Computed values

Formula	Space group	System	Method	Remark	Result
CaLiSb2	I4/mmm	-	PET-OMAD-S (machine-learned potential)	doubtful: it relaxed to a cell whose proportions differ from the given one's by over 8%	stiffness matrix element C11 39.86 GPa; stiffness matrix element C12 68.71 GPa; stiffness matrix element C13 29.03 GPa; stiffness matrix element C33 26.05 GPa; stiffness matrix element C44 20.14 GPa
tetragonal As1 Ba2 Ca1 N1	P4/mmm, #123	-	LDA	-	average volume per atom 27 Å³ per atom
NbVI6	P-31m	+0.75% uniaxial strain along [11-20]	LDA	-	electronic density of states near the Fermi level (within about 0.2 eV) 0.786 states/eV per atom; spin polarisation of the electronic states near the Fermi level 69.87 %; maximum site-projected spin moment 2.263 μB
tetragonal Ag1 Al1 Mg2 Te4	I-42m, #121	-	PBEsol	-	average electron effective mass 0.14 m_e
HgZnSSe	P2/m	-	PET-OMat-S (machine-learned potential)	-	heat of formation -0.2 eV atom⁻¹
cubic As1 Ca1 Rh1	P213, #198	-	WC	-	average volume per atom 21 Å³ per atom
monoclinic Co4 Pd3	C2/m, #12	spins ferromagnetic	BEEF-vdW	-	calculated electronic band gap 0.0 eV
orthorhombic Co1 Mo11	Immm, #71	-	PBEsol	-	electronic density of states near the Fermi level (within about 0.4 eV) 0.835 states/eV per atom; spin polarisation of the electronic states near the Fermi level -5.91 %; maximum site-projected spin moment 1.308 μB
tetragonal Ca5 Mn5 O13	P4/m, #83	-	HSE06	not the ground state; doubtful: it includes the strain energy of another functional's geometry	heat of formation -2.4 eV atom⁻¹
tetragonal Co1 Li3 Ni12	P4/mmm, #123	-	PBEsol	-	electronic density of states near the Fermi level (within about 0.4 eV) 1.239 states/eV per atom; spin polarisation of the electronic states near the Fermi level -46.69 %; G_H 78.07 GPa; Hill Young's modulus E_H 202.6 GPa; stiffness matrix element C11 226.0 GPa; stiffness matrix element C12 139.5 GPa
orthorhombic Au1 Ca2 In4 Li1	Amm2, #38	-	HSE06	-	calculated electronic band gap 0.0 eV
monoclinic Ag1 C1 N1 O1	P21/m, #11	at 3 GPa	r²SCAN+D3(BJ)	doubtful	harmonic mean of the directional hole effective masses 1.549 m_e
hexagonal Al1 Ca1 Ga1	P63/mmc, #194	-	AM05	-	electronic density of states near the Fermi level (within about 0.4 eV) 0.399 states/eV per atom
monoclinic Mg2 N3 Sb1	C2/c, #15	-	r2SCAN	-	lattice parameter along the a axis 9.679 Å; cell length b 6.285 Å; unit-cell parameter c 5.727 Å; crystallographic density D_x 4.644 g cm⁻³; ⟨d_NN⟩ 2.027 Å; conventional unit cell angle β 119.3 degrees
orthorhombic Ni1 Rh6 V5	Immm, #71	-3% uniaxial strain along [100]	r2SCAN	-	average volume per atom 13 Å³ per atom
monoclinic La4 Mo1 Sb1 Se2	P2/m, #10	-	PBEsol	-	bulk modulus B_0 60 GPa
tetragonal Ge2 Hg1 Mg1 P4	I-4, #82	-	WC	-	calculated minimum vertical band gap 1.078 eV
orthorhombic Cd1 Mg1 Te2	Amm2, #38	-	HSE06	-	average volume per atom 35 Å³ per atom
orthorhombic Co6 Fe5 In1	Immm, #71	+1.6% biaxial strain in the (001) plane	BEEF-vdW	-	electronic density of states near the Fermi level (within about 0.4 eV) 0.777 states/eV per atom; spin polarisation of the electronic states near the Fermi level -58.68 %; maximum site-projected spin moment 2.805 μB
tetragonal Ag1 Pt5	P4/mmm, #123	+0.8% biaxial strain in the (100) plane	MACE-MPA-0 (machine-learned potential)	-	average volume per atom 16 Å³ per atom
WMo7	Fm-3m	-	BEEF-vdW	-	electronic density of states near the Fermi level (within about 0.2 eV) 1.325 states/eV per atom
trigonal Fe2 O9 Ru1 Sr3	P-3m1, #164	+1% biaxial strain in the (11-20) plane, other dimensions held	HSE06	-	net magnetic moment μ 0.8 μB per atom
monoclinic Ca4 Ge1 Se6 Sn1	C2/m, #12	-	HSE06	-	crystallographic density D_x 4.401 g cm⁻³; ⟨d_NN⟩ 2.922 Å; lattice parameter along the a axis 7.238 Å; cell length b 12.60 Å; unit-cell parameter c 7.234 Å; conventional unit cell angle β 109.2 degrees
ZrCo5	F-43m	-3.6% uniaxial strain along [111], other dimensions held	LDA	-	net magnetic moment μ 0.9 μB per atom